[r2SCAN+rVV10] LiSnSbSe3 (P3m1): E_f = -0.6 eV/atom
[r2SCAN+rVV10] wolframite-type scandium tantalate: E_f = -3.5 eV/atom
[DFT (r2SCAN)] LaSnBi (P4/nmm, #129): E_f = -0.7 eV/atom
[DFT (r2SCAN)] HoRh2Ge2 (I4/mmm, #139): E_f = -1.0 eV/atom
[r2SCAN+rVV10] Ga8SnGeSb4Te2 (P-42m, #111): E_f = -0.2 eV/atom
[DFT (r2SCAN)] tetragonal lithium metaborate: E_f = -2.6 eV/atom [experiment: LiBO2 (P21/c): formation enthalpy -1032.2 kJ/mol (298.15 K)]
[DFT (r2SCAN)] K3ScV2O8 (P-3m1, #164): E_f = -2.8 eV/atom
[r2SCAN+rVV10] cation-ordered wurtzite Zn3WN4: E_f = -0.5 eV/atom
[r2SCAN+rVV10] Cs2K2OBr2 (I4/mmm, #139): E_f = -1.7 eV/atom
[DFT (r2SCAN)] MgZr6Sn (P-6m2): E_f = -0.2 eV/atom
[hybrid DFT (HSE06)] Sr2HfS4 (Pbam, #55): E_f = -2.1 eV/atom
[DFT (r2SCAN)] In2(CN2)3 (R-3c, #167): E_f = 0.0 eV/atom
[DFT (r2SCAN)] CaPdHg5 (P4/mmm, #123): E_f = -0.3 eV/atom
[DFT (r2SCAN)] Hf2Sb2H (P-4m2, #115): E_f = -0.5 eV/atom
[DFT (r2SCAN)] Mn6Co5Ga (Cm, #8): E_f = -0.2 eV/atom
[DFT (r2SCAN)] FeNi5Al2 (Cmmm, #65): E_f = -0.4 eV/atom